Simulation summary

FePdNi₆ (space group P4/mmm, #123), (001) plane strained biaxially by +4.5% | EAM (force field) | energy relative to the unstrained structure 14.69 meV per atom | half-trace of the in-plane stress tensor (compression negative) 3.371 GPa
InGaAs₂ (space group P3m1, #156), -1.5% (0001) biaxial strain, out-of-plane dimension fixed | GGA-PBEsol | energy relative to the unstrained structure 5.395 meV per atom | half-trace of the in-plane stress tensor (compression negative) -2.307 GPa
Pd₅NiGe₃ (space group Amm2, #38), (001) plane strained biaxially by -0.8% | SevenNet-l3i5 (machine-learned potential) | energy relative to the unstrained structure 0.740 meV per atom | half-trace of the in-plane stress tensor (compression negative) -0.992 GPa
ScNbO4 (space group Cmmm), -1.5% uniaxial strain along [010] | PET-OMat-S (machine-learned potential) | energy relative to the unstrained structure 2.258 meV per atom | applied uniaxial stress (σ > 0 for tension) -4.027 GPa